Q: What does LAK on r2SCAN geometries give for an O atom (neighbours Ga at 1.87 Å (which has 4 O), Ga at 1.87 Å (4 O), Zn at 2.04 Å (4 O), Zn at 2.41 Å (4 O); 3.22 Å from the defect) at an O vacancy holding one H (charge -1; as H on metal; the missing O was bonded to 1 Ga and 2 Zn; nearest metals Zn at 1.5 Å, Zn at 2.1 Å, Ga at 2.7 Å, Ga at 2.9 Å and Ga at 3.4 Å) in amorphous gallium-zinc oxide (1:1 Ga:Zn) (remark: such values missed their lab check; a learned potential made the glass; metals trap two of the electrons)?
A: The NQCC C_Q for ¹⁷O is 2.52 MHz and the asymmetry parameter of the nuclear quadrupole interaction is 0.57.

Task: estimate the LAK on r2SCAN geometries result for an O atom (bonded to 3 Ga at 1.81 to 1.97 Å) (the higher in coupling of 2 such) in amorphous Ga2O3 (defect-free, quenched sample 7) (remark: such values missed their lab check; a learned potential made the glass).
Answer: NQCC C_Q for ¹⁷O 4.35 MHz

Q: What does DFT-r2SCAN give for an O atom (bonded to 2 In and 1 Ga; 2.48 Å from the defect) at an O vacancy holding two H (charge +2; as one H on metal and a hydroxyl; the missing O was bonded to 4 In; nearest metals In at 2.1 Å, In at 2.2 Å, In at 2.5 Å, In at 2.6 Å and Ga at 3.6 Å) in amorphous In-Ga oxide (In:Ga = 2:1) (remark: such values missed their lab check; a learned potential made the glass)?
A: The NQCC C_Q for ¹⁷O is 4.58 MHz and the asymmetry parameter of the nuclear quadrupole interaction is 0.73.

Q: What does DFT-r2SCAN give for an O atom (bonded to 2 In, 1 Ga and 1 Zn; 3.26 Å from the defect) at interstitial H (charge -1; as a hydroxyl; nearest metals Ga at 2.5 Å, In at 2.7 Å, In at 2.8 Å, In at 3.2 Å and Ga at 3.2 Å) in In-Ga-Zn oxide (amorphous, 1:4:1 metal atomic ratio) (remark: such values missed their lab check; a learned potential made the glass; metals trap two of the electrons, and in HSE06 such forms are almost never as stable as charge +1)?
A: The NQCC C_Q for ¹⁷O is -3.04 MHz and the asymmetry parameter of the nuclear quadrupole interaction is 0.58.

Task: estimate the LAK on r2SCAN geometries result for an O atom (bonded to 1 Ga and 2 Zn; 2.56 Å from the defect) at an O vacancy holding one H (charge -1; as H on metal; the missing O was bonded to 1 Ga and 3 Zn; nearest metals Ga at 1.7 Å, Zn at 1.8 Å, Zn at 2.3 Å, Zn at 2.6 Å and Zn at 3.1 Å) in amorphous Ga-Zn oxide (Ga:Zn = 1:5) (remark: such values missed their lab check; a learned potential made the glass; it may ionize in a larger cell; metals trap two of the electrons, and in HSE06 such forms are almost never as stable as charge +1).
Answer: NQCC C_Q for ¹⁷O 4.00 MHz

Q: What does HSE06 on r2SCAN geometries give for an O atom (bonded to 2 In, 1 Ga and 1 Zn; 3.03 Å from the defect) at an O vacancy holding one H (charge -1; as H on metal; the missing O was bonded to 3 In and 1 Ga; nearest metals In at 1.8 Å, Ga at 1.9 Å, In at 2.4 Å, In at 2.8 Å and In at 3.4 Å) in In-Ga-Zn oxide (amorphous, 10:1:1 metal atomic ratio) (remark: such values missed their lab check; a learned potential made the glass; it may ionize in a larger cell; metals trap two of the electrons, and in HSE06 such forms are almost never as stable as charge +1)?
A: The NQCC C_Q for ¹⁷O is 3.34 MHz.

Q: What does LAK on r2SCAN geometries give for an O atom (bonded to 2 In and 1 Ga; 3.68 Å from the defect) at an O vacancy holding one H (charge -1; as H on metal; the missing O was bonded to 4 In; nearest metals In at 1.9 Å, In at 1.9 Å, In at 2.2 Å, In at 2.7 Å and In at 3.9 Å) in In-Ga-Zn oxide (amorphous, 4:1:1 metal atomic ratio) (remark: such values missed their lab check; a learned potential made the glass; it may ionize in a larger cell; metals trap two of the electrons, and in HSE06 such forms are almost never as stable as charge +1)?
A: The NQCC C_Q for ¹⁷O is 5.57 MHz.

Q: What does HSE06 on r2SCAN geometries give for an O atom (bonded to 1 In and 2 Ga; 3.32 Å from the defect) at an O vacancy (charge 0; the missing O was bonded to 3 In and 1 Ga; nearest metals Ga at 1.8 Å, In at 2.0 Å, In at 2.0 Å, In at 2.8 Å and In at 3.6 Å) in amorphous indium-gallium oxide (1:2 In:Ga) (remark: such values missed their lab check; a learned potential made the glass)?
A: The NQCC C_Q for ¹⁷O is 4.32 MHz.